Simulation summary

vdW-DF2 run on SiH2Me2 adsorbed on bare Cu(111), molecular adsorption, coverage 1.14 nm⁻² (remark: the same calculation in r2SCAN+rVV10 missed its lab check) finished: E_ads (negative for stable adsorption) = -0.33 eV